amorphous SiO2 with 4.1 OH per 100 Å² of surface, Mo(CO)6 adsorbed on a full inhibitor layer of pivalic acid (bound by tBuCOOH + OH* → C5H9O2* + H2O; 2.8 per nm²), 1.45 nm² cell, gas at 10 Pa by transition-state theory on optB88-vdW//r²SCAN+rVV10 (remark: not checked against measurements; one patch of a glass that a learned potential made; the slab has a lower form; with estimated vibrations) => base-10 logarithm of the equilibrium fractional coverage of the intact adsorbate at 250 °C, without reactions -6.2